monoclinic CoC4N2H8O4 (space group C2/m), freestanding sheet, thickness 1 layer
functional: HSE06+D3
ionization potential: 6.46 eV

zirconium diiodide, Cl_I (site 1 of 2) in a sheet, substituted fraction x = 1/24
functional: DFT-PBEsol
ionization potential: 4.09 eV

NiWO4 (space group P21/c), (001) surface, 5.0 Å film
functional: r²SCAN+SOC
ionization potential: 6.97 eV

SrCuSF (space group P4/nmm), (100) surface, 17.5 Å film
functional: HISS
ionization potential: 4.66 eV

ZnMoO4 (space group P2/c), (110) surface, 3.6 Å film
functional: HISS
ionization potential: 9.41 eV

LiZrRhPb (space group F-43m), (110) surface, 13.7 Å film
functional: DFT-HSE06
ionization potential: 3.27 eV

monoclinic ScInAlN3 (scandium indium aluminum nitride) (space group C2/c), (010) face, 9.3 Å thick film
functional: DFT-r2SCAN
ionization potential: 4.91 eV

(010) monoclinic In3GaNAs3 surface (space group Cm), 4.0 Å thick film
functional: DFT-r2SCAN
ionization potential: 5.59 eV

monoclinic Ba2Cu2O3 (barium copper oxide) (space group C2/m), (100) face, 6.5 Å thick film
functional: SG4
ionization potential: 3.31 eV

(11-20) trigonal AlB3P2As2 surface (space group P3m1), 8.4 Å thick film
functional: DFT-HSE06
ionization potential: 5.29 eV

(110) cubic aluminum arsenide surface, 10.0 Å thick film
functional: DFT-PBEsol
ionization potential: 5.35 eV
experimental value: AlAs (F-43m): ionisation energy 6 eV

ferrous fluoride, thin film exposing the (001) face, thickness ~10 Å, Cl replacing the outermost F atoms
functional: DFT-PBEsol
ionization potential: 5.72 eV

Ag2InGaTe4 (space group I-42m), (100) surface, 15.7 Å film
functional: DFT-HSE06
ionization potential: 4.98 eV

(010) monoclinic GeSiN2O surface (space group Cc), 5.6 Å thick film
functional: DFT-HSE06
ionization potential: 7.18 eV

(010) monoclinic Zn2SiF8 surface (space group C2/m), 9.7 Å thick film
functional: DFT-PBEsol
ionization potential: 8.54 eV

PbSnSSe (space group R3m), (11-20) surface, 8.4 Å film
functional: DFT (LDA)
remark: doubtful: the cells may differ in a second way, such as a distortion that only some of them made, so their differences needn't come from the stated change
ionization potential: 4.48 eV

monoclinic Y2Sc5N7 (yttrium scandium nitride) (space group C2/m), (001) face, 14.3 Å thick film
functional: DFT-r2SCAN
ionization potential: 4.05 eV

hexagonal NaBeP (sodium beryllium phosphide) (space group P-6m2), (11-20) face, 9.1 Å thick film
functional: DFT-HSE06
ionization potential: 4.24 eV

WSTe, neutral S-on-W antisite (6-fold site) in a sheet, 36-atom cell
functional: r²SCAN-L
ionization potential: 4.80 eV

CsRbCd2P2 (space group P-3m1), (11-20) surface, 6.6 Å film
functional: DFT-HSE06
ionization potential: 3.98 eV

La2TaN3O (space group Immm), (100) surface, 4.0 Å film
functional: DFT-r2SCAN
ionization potential: 3.00 eV

(11-20) trigonal HgZn2Se2Te surface (space group P3m1), 8.4 Å thick film
functional: HISS
ionization potential: 6.25 eV

orthorhombic MgCd2Te3 (magnesium cadmium telluride) (space group Cmc2_1), (110) face, 4.5 Å thick film
functional: DFT-r2SCAN
ionization potential: 5.99 eV

(010) monoclinic Sr4O3F2 surface (space group C2/m), 3.6 Å thick film
functional: DFT-r2SCAN
ionization potential: 3.44 eV

(001) orthorhombic Ca2PN3 surface (space group Cmce), 5.6 Å thick film
functional: DFT-r2SCAN
ionization potential: 4.19 eV

trigonal Na2LiCoH6 (sodium lithium cobalt hydride) (space group P-3m1), (11-20) face, 5.0 Å thick film
functional: DFT-PBEsol
ionization potential: 4.04 eV

monoclinic aluminum monotelluride (space group C2/m), freestanding sheet, 2L
functional: rev-vdW-DF2
ionization potential: 5.15 eV

orthorhombic Ca2CdO3 (calcium cadmium oxide) (space group Immm), (001) face, 10.0 Å thick film
functional: DFT-r2SCAN
ionization potential: 3.51 eV

(001) orthorhombic IrPTe surface (space group Pbca), 6.1 Å thick film
functional: TASK
ionization potential: 5.12 eV

(101) scheelite zirconium germanate surface, 4.4 Å thick film
functional: DFT-r2SCAN
ionization potential: 7.29 eV

SrMgGe (space group Pnma), (001) surface, 8.5 Å film
functional: DFT-PBEsol
ionization potential: 2.34 eV

orthorhombic LiZnCl3 (lithium zinc chloride) (space group Cmc2_1), freestanding sheet, 2L
functional: HSE06+D3(BJ)
ionization potential: 8.76 eV